Calculated properties

4H-SiC (P6₃mc), As_{Si}-Nᵢ, 4H polytype, charge +1, spin 1/2, on the quasi-cubic site of Si, about C1 symmetry, nucleus: C with 4 Si at 1.86 to 1.89 Å, 2.81 Å from the atom with the most spin by r²SCAN on HSE06 geometries (remark: in a test radical the isotropic part was over 25% off the all-electron value) => isotropic ¹³C hyperfine coupling constant 18.6 MHz, anisotropic ¹³C HFC A_aniso (A∥ = A_iso + 2A_aniso) 3.23 MHz